Calculated properties

## aqueous conversion of [Bi(NO3)(OH)(H2O)5]⁺ (distorted pentagonal bipyramidal, singlet, ligand bound by 1 O) to [Bi(NO3)(OH)(H2O)3]⁺ (square pyramidal, singlet, ligand bound by 1 O), balanced by liquid water; ligand, in any protonation state: nitrate
LC-ωPBE-D3(BJ)/SMD//B3LYP-D4 with no outer waters results
remark: not checked against measurements
ΔG° at 25 °C: -13.9 kJ mol⁻¹

## the aqueous conversion of [Cu(C6H6NO6)(H2O)2]⁻ (octahedral, doublet, ligand bound by 1 amine N and 3 carboxyl O) to [Cu(C6H6NO6)(H2O)2]⁻ (square pyramidal, doublet, ligand bound by 1 amine N and 2 carboxyl O), ligand, in any protonation state: nitrilotriacetate
LC-ωPBE-D3(BJ)/SMD//B3LYP-D4 with no outer waters results
remark: not checked against measurements
ΔG° at 25 °C: 15.0 kJ mol⁻¹

## aqueous conversion of [Sn(C6H4O2)2(H2O)2] (distorted octahedral, singlet, ligand bound by 4 phenolic O) to [Sn(C6H4O2)2(H2O)3] (pentagonal bipyramidal, singlet, ligand bound by 4 phenolic O), balanced by liquid water; ligand, in any protonation state: catecholate
LC-ωPBE-D3(BJ)/SMD//B3LYP-D4 with no outer waters results
remark: not checked against measurements
ΔG° at 25 °C: 33.4 kJ mol⁻¹

## aqueous conversion of [MoO3(C6H5O3)(H2O)]⁻ (octahedral, singlet, ligand bound by 1 carbonyl O and 1 phenolic O) to [MoO3(C6H5O3)]⁻ (trigonal bipyramidal, singlet, ligand bound by 1 carbonyl O and 1 phenolic O), balanced by liquid water; ligand, in any protonation state: maltolate
ωB97M-V/SMD//B3LYP-D4 with 12 explicit outer waters and a learned potential's vibrations results
remark: not checked against measurements; unsure by about 10 kJ/mol
ΔG° at 25 °C: 1.0 kJ mol⁻¹

## aqueous conversion of [MoO2(C6H4O2)(C6H5O2)(H2O)]⁻ (distorted octahedral, singlet, ligand bound by 3 phenolic O, protonated at phenolic O) to [MoO2(C6H4O2)(C6H5O2)]⁻ (trigonal bipyramidal, singlet, ligand bound by 3 phenolic O, protonated at phenolic O), balanced by liquid water; ligand, in any protonation state: catecholate
ωB97M-V/SMD//B3LYP-D4 with no outer waters results
remark: not checked against measurements
ΔG° at 25 °C: -3.1 kJ mol⁻¹

## aqueous conversion of [Ni(C3H4N2)2(OH)(H2O)3]⁺ (octahedral, triplet, ligand bound by 2 ring N, protonated at ring N ×2) to [Ni(C3H4N2)2(OH)(H2O)]⁺ (square planar, singlet, ligand bound by 2 ring N, protonated at ring N ×2), balanced by liquid water; ligand, in any protonation state: pyrazole
r2SCAN-D4/SMD//B3LYP-D4 with no outer waters results
remark: not checked against measurements
ΔG° at 25 °C: 58.4 kJ mol⁻¹

## aqueous conversion of [Y(C4H3O6)(H2O)6] (capped square antiprismatic, singlet, ligand bound by 1 alcohol O and 2 carboxyl O, protonated at alcohol O) to [Y(C4H3O6)(H2O)5] (dodecahedral, singlet, ligand bound by 1 alcohol O and 2 carboxyl O, protonated at alcohol O), balanced by liquid water; ligand, in any protonation state: L-tartrate
ωB97M-V/SMD//B3LYP-D4 with no outer waters results
remark: not checked against measurements
ΔG° at 25 °C: -8.3 kJ mol⁻¹

## the aqueous conversion of [Ge(H3SiO4)2(OH)4]²⁻ (octahedral, singlet, ligand bound by 2 O, protonated at O ×6) to [Ge(H2SiO4)(H3SiO4)(OH)3]²⁻ (trigonal bipyramidal, singlet, ligand bound by 2 O, protonated at O ×5), balanced by liquid water; ligand, in any protonation state: silicate
ωB97M-V/SMD//B3LYP-D4 with 12 explicit outer waters and a learned potential's vibrations results
remark: not checked against measurements; unsure by about 10 kJ/mol
ΔG° at 25 °C: 18.0 kJ mol⁻¹

## aqueous conversion of [Hf(C7H5O2)(OH)3(H2O)2] (distorted pentagonal bipyramidal, singlet, ligand bound by 2 carboxyl O) to [Hf(C7H5O2)(OH)3(H2O)3] (capped octahedral, singlet, ligand bound by 1 carboxyl O), balanced by liquid water; ligand, in any protonation state: benzoate
PBE0-D3(BJ)/SMD//B3LYP-D4 with no outer waters results
remark: not checked against measurements
ΔG° at 25 °C: 16.6 kJ mol⁻¹

## aqueous conversion of [Ce(C2H3O2)2(H2O)6]²⁺ (bicapped square antiprismatic, singlet, ligand bound by 4 carboxyl O) to [Ce(C2H3O2)2(H2O)6]²⁺ (dodecahedral, singlet, ligand bound by 2 carboxyl O), ligand, in any protonation state: acetate
ωB97M-V/SMD//B3LYP-D4 with no outer waters results
remark: not checked against measurements
ΔG° at 25 °C: 8.9 kJ mol⁻¹

## the aqueous conversion of [Cd(C2H4NO2)(OH)(H2O)4] (octahedral, singlet, ligand bound by 1 amine N) to [Cd(C2H4NO2)(OH)(H2O)2] (trigonal bipyramidal, singlet, ligand bound by 1 amine N and 1 carboxyl O), balanced by liquid water; ligand, in any protonation state: glycinate
r2SCAN-D4/SMD//B3LYP-D4 with no outer waters results
remark: not checked against measurements
ΔG° at 25 °C: -19.5 kJ mol⁻¹